First-principles data

* F-decorated O vacancy near the interface of amorphous Al2O3 on amorphous SiO2, 5.2 Å from interface 1 on the amorphous Al2O3 side: HISS (remark: one site in one model; the glass itself may hold the carrier; includes a wider rearrangement of the stack; the same calculation in HSE06 missed its lab check) ε(+1/-1) − E_VBM, a-Al2O3 5.95 eV
* interstitial carbon close to the interface of Al2O3 with the (0001) face of 4H-SiC, 3.1 Å from interface 1 on the amorphous Al2O3 side, Si face (0001) of 4H-SiC, q = +2: 1 Al + 2 O bonds, q = -4: 4 Al bonds: HSE06 (remark: one site in one model; a metastable level; its depth differs with its charge; this method missed its lab check) ε(+1/0) − E_VBM, a-Al2O3 2.89 eV, separation between the amorphous Al2O3 conduction-band edge and the +1/0 trap level, E_C − E_t 2.55 eV